{"compound": "CrGe2S3", "space_group": "Immm", "system": "uniaxial strain ∥ [001]: +2.4%", "method": "LDA", "density of states within about 0.2 eV of the Fermi level [states/eV per atom]": 0.264, "spin polarisation near the Fermi level [%]": 98.22, "largest spin moment on one atom [μB]": 3.904}